First-principles data

Compound & System & Theory & Remark & Result \\
\hline
bare C54-TiSi2(001) & surface Ti atom (bonded to 8 Si, and to Cl of the adsorbate; 0.1 Å above the adsorbate-free surface's top heavy atom) beside reacted SiMe3Cl (split into C3H9Si (on Si and Ti) and Cl (on Ti)), coverage 0.64 per nm² & r²SCAN ΔSCF on r²SCAN+rVV10 geometries & its lab check passed, but had no case like this; the thin slab distorts; the surface is metastable, as it has a lower form; its calibration, in a metal, may not carry over; other products may be lower & Ti 2p3/2 binding energy (referenced to the Fermi level, calibrated to one measured line) 454.29 eV \\
TiN(111), with a full layer of F in the places of the next N & - & RPBE ΔSCF on r²SCAN+rVV10 geometries & its lab check passed, but had no case like this; an idealized termination; its calibration, in a metal, may not carry over & bulk Ti 2p3/2 core-level BE (interior component, zero at the Fermi level, one-line calibration to experiment) 454.75 eV \\